{"compound": "GdSnN", "space_group": "P4/nmm, #129", "method": "MACE-MPA-0 (machine-learned potential)", "shear modulus (Hill average) [GPa]": 13.18, "Young's modulus (Hill average) [GPa]": 34.65, "elastic constant C11 [GPa]": 54.47, "elastic constant C12 [GPa]": 37.63, "elastic constant C13 [GPa]": 12.62, "elastic constant C33 [GPa]": 50.75}
{"compound": "NaLiCuPS4", "space_group": "I-4", "method": "DFT (PBEsol)", "shear modulus (Hill average) [GPa]": 14.92, "Young's modulus (Hill average) [GPa]": 40.06, "elastic constant C11 [GPa]": 74.25, "elastic constant C12 [GPa]": 36.78, "elastic constant C13 [GPa]": 37.61, "elastic constant C33 [GPa]": 39.28}
{"compound": "Na2AgCuTe2", "space_group": "P-6m2", "method": "DFT (PBEsol)", "shear modulus (Hill average) [GPa]": 15.78, "Young's modulus (Hill average) [GPa]": 40.82, "elastic constant C11 [GPa]": 100.2, "elastic constant C12 [GPa]": 53.14, "elastic constant C13 [GPa]": 14.55}
{"compound": "CdZn3SeTe3", "space_group": "Pmm2, #25", "method": "PET-OMat-S (machine-learned potential)", "shear modulus (Hill average) [GPa]": 19.08, "Young's modulus (Hill average) [GPa]": 49.73, "Poisson's ratio (Hill average)": 0.303, "longitudinal speed of sound in a polycrystal [km/s]": 3.537, "transverse speed of sound in a polycrystal [km/s]": 1.879, "elastic Debye temperature [K]": 202.1}
{"compound": "Sn2SiGe3", "space_group": "P3m1, #156", "method": "PET-OMat-S (machine-learned potential)", "shear modulus (Hill average) [GPa]": 31.92, "Young's modulus (Hill average) [GPa]": 79.07, "elastic constant C11 [GPa]": 96.04, "elastic constant C12 [GPa]": 29.82, "elastic constant C13 [GPa]": 23.46, "elastic constant C33 [GPa]": 108.0}
{"compound": "Cd2SnO4", "space_group": "C2/m, #12", "method": "DFT (PBEsol)", "remark": "doubtful: two programs disagree under PBEsol", "shear modulus (Hill average) [GPa]": 31.84, "Young's modulus (Hill average) [GPa]": 84.51, "Poisson's ratio (Hill average)": 0.327, "longitudinal speed of sound in a polycrystal [km/s]": 4.141, "transverse speed of sound in a polycrystal [km/s]": 2.099, "elastic Debye temperature [K]": 295.1}
{"compound": "Ba2Ca4HfO8", "space_group": "I4/mmm", "method": "DFT (PBEsol)", "shear modulus (Hill average) [GPa]": 47.44, "Young's modulus (Hill average) [GPa]": 121.8, "highest zone-centre vibration of the computed cell [cm⁻¹]": 588.2, "Poisson's ratio (Hill average)": 0.284, "longitudinal speed of sound in a polycrystal [km/s]": 5.651, "transverse speed of sound in a polycrystal [km/s]": 3.102}
{"compound": "HfZrPtS6", "space_group": "P3m1, #156", "method": "PET-OMAD-S+D3(BJ) (machine-learned potential)", "shear modulus (Hill average) [GPa]": 37.98, "Young's modulus (Hill average) [GPa]": 93.27, "elastic constant C11 [GPa]": 150.7, "elastic constant C12 [GPa]": 38.09, "elastic constant C13 [GPa]": 25.46, "elastic constant C33 [GPa]": 71.54}
{"compound": "ordered Sn0.5Ge0.25Si0.25", "space_group": "P-4m2, #115", "method": "DFT (PBEsol)", "shear modulus (Hill average) [GPa]": 33.17, "Young's modulus (Hill average) [GPa]": 83.18, "elastic constant C11 [GPa]": 104.5, "elastic constant C12 [GPa]": 24.91, "elastic constant C13 [GPa]": 40.12, "elastic constant C33 [GPa]": 87.80}
{"compound": "MgTiGa6", "space_group": "P4/mmm", "method": "MACE-MPA-0 (machine-learned potential)", "shear modulus (Hill average) [GPa]": 19.85, "Young's modulus (Hill average) [GPa]": 54.58, "elastic constant C11 [GPa]": 99.59, "elastic constant C12 [GPa]": 55.35, "elastic constant C13 [GPa]": 59.13, "elastic constant C33 [GPa]": 107.8}
{"compound": "Sn3TeSeI2", "space_group": "Cm, #8", "method": "DFT (LDA)", "shear modulus (Hill average) [GPa]": 12.10, "Young's modulus (Hill average) [GPa]": 31.13, "highest zone-centre vibration of the computed cell [cm⁻¹]": 154.0, "energy of mixing from Sn3Se2I2 and Sn3Te2I2 in the C2/m structure [meV/atom]": 2.102, "Poisson's ratio (Hill average)": 0.287, "longitudinal speed of sound in a polycrystal [km/s]": 2.645}
{"compound": "Ta2Mo4CrWN4", "space_group": "I4mm, #107", "method": "SevenNet-l3i5 (machine-learned potential)", "shear modulus (Hill average) [GPa]": 82.58, "Young's modulus (Hill average) [GPa]": 229.6, "highest zone-centre vibration of the computed cell [cm⁻¹]": 696.1, "Poisson's ratio (Hill average)": 0.390, "longitudinal speed of sound in a polycrystal [km/s]": 6.231, "transverse speed of sound in a polycrystal [km/s]": 2.643}
{"compound": "BiAlF6", "space_group": "R-3, #148", "method": "SevenNet-l3i5 (machine-learned potential)", "shear modulus (Hill average) [GPa]": 21.35, "Young's modulus (Hill average) [GPa]": 41.09, "elastic constant C11 [GPa]": 36.83, "elastic constant C12 [GPa]": -17.19, "elastic constant C13 [GPa]": 11.56, "elastic constant C33 [GPa]": 56.04}
{"compound": "LiLa2C3O9F", "space_group": "P-6m2, #187", "method": "DFT (PBEsol)", "shear modulus (Hill average) [GPa]": 34.94, "Young's modulus (Hill average) [GPa]": 93.67, "elastic constant C11 [GPa]": 169.2, "elastic constant C12 [GPa]": 91.70, "elastic constant C13 [GPa]": 45.22}
{"compound": "TiSi2-type RuAl2", "method": "PET-OMAD-S (machine-learned potential)", "shear modulus (Hill average) [GPa]": 96.13, "Young's modulus (Hill average) [GPa]": 241.6, "energy relative to the I4/mmm structure [meV/atom]": -30.35, "Poisson's ratio (Hill average)": 0.257, "longitudinal speed of sound in a polycrystal [km/s]": 6.842, "transverse speed of sound in a polycrystal [km/s]": 3.916}
{"compound": "MgCd2HgSeTe3", "space_group": "Cm", "method": "MACE-MPA-0+D3(BJ) (machine-learned potential)", "shear modulus (Hill average) [GPa]": 11.71, "Young's modulus (Hill average) [GPa]": 32.00, "highest zone-centre vibration of the computed cell [cm⁻¹]": 252.9, "energy of mixing from MgCd3SeTe3 and MgHg3SeTe3 in the Cm structure [meV/atom]": 0.016, "Poisson's ratio (Hill average)": 0.366, "longitudinal speed of sound in a polycrystal [km/s]": 3.119}
{"compound": "ScSbFe2O6", "space_group": "R3", "method": "PET-OMat-S (machine-learned potential)", "remark": "not the ground state", "shear modulus (Hill average) [GPa]": 69.55, "Young's modulus (Hill average) [GPa]": 182.3, "elastic constant C11 [GPa]": 268.8, "elastic constant C12 [GPa]": 128.7, "elastic constant C13 [GPa]": 108.8, "elastic constant C33 [GPa]": 224.6}
{"compound": "K2PbSnSb2", "space_group": "P3m1, #156", "method": "PET-OMat-S (machine-learned potential)", "shear modulus (Hill average) [GPa]": 10.72, "Young's modulus (Hill average) [GPa]": 27.06, "elastic constant C11 [GPa]": 36.40, "elastic constant C12 [GPa]": 12.79, "elastic constant C13 [GPa]": 12.13, "elastic constant C33 [GPa]": 26.07}
{"compound": "Hg3ZnSeTe3", "space_group": "Pmm2, #25", "method": "PET-OMAD-S (machine-learned potential)", "shear modulus (Hill average) [GPa]": 14.13, "Young's modulus (Hill average) [GPa]": 38.33, "Poisson's ratio (Hill average)": 0.356, "longitudinal speed of sound in a polycrystal [km/s]": 2.910, "transverse speed of sound in a polycrystal [km/s]": 1.376, "elastic Debye temperature [K]": 146.1}
{"compound": "InAsS", "space_group": "P21/m, #11", "method": "DFT (LDA)", "shear modulus (Hill average) [GPa]": 34.44, "Young's modulus (Hill average) [GPa]": 88.27, "Poisson's ratio (Hill average)": 0.281, "longitudinal speed of sound in a polycrystal [km/s]": 4.370, "transverse speed of sound in a polycrystal [km/s]": 2.410, "elastic Debye temperature [K]": 291.2}
{"compound": "Sr2AlNbO6", "space_group": "I4/m, #87", "method": "DFT (PBEsol)", "shear modulus (Hill average) [GPa]": 91.08, "Young's modulus (Hill average) [GPa]": 233.5, "elastic constant C11 [GPa]": 322.3, "elastic constant C12 [GPa]": 83.50, "elastic constant C13 [GPa]": 121.2}
{"compound": "Li2Al2SSe3", "space_group": "C2", "method": "rVV10+U", "shear modulus (Hill average) [GPa]": 19.47, "Young's modulus (Hill average) [GPa]": 50.52, "Poisson's ratio (Hill average)": 0.297, "longitudinal speed of sound in a polycrystal [km/s]": 4.671, "transverse speed of sound in a polycrystal [km/s]": 2.509}
{"compound": "BaPdO3", "space_group": "P63mc, #186", "method": "SevenNet-0 (machine-learned potential)", "shear modulus (Hill average) [GPa]": 22.76, "Young's modulus (Hill average) [GPa]": 59.42, "elastic constant C11 [GPa]": 101.3, "elastic constant C12 [GPa]": 41.13, "elastic constant C13 [GPa]": 23.22, "elastic constant C33 [GPa]": 84.88}
{"compound": "Ga2Al2P3Sb", "space_group": "Amm2, #38", "method": "DFT (PBEsol)", "shear modulus (Hill average) [GPa]": 42.01, "Young's modulus (Hill average) [GPa]": 105.9, "Poisson's ratio (Hill average)": 0.261, "Vickers hardness (empirical estimate) [GPa]": 6.344, "longitudinal speed of sound in a polycrystal [km/s]": 5.841}